TaCo2Ni, (100) film, about 9 Å thick, with Cu for the outermost Co by hybrid DFT (HSE06) (remark: doubtful) -> workfunction 4.5 eV
MnRu3Ir2 [P2/m] by DFT-PBEsol -> density of states within about 0.4 eV of the Fermi energy 1.014 states/eV per atom, spin polarization P close to the Fermi level 2.19 %, maximum site-projected spin moment 1.653 μB, energy relative to the composition-weighted average of MnIr5 and MnRu5 in their P2/m forms -41.11 meV/atom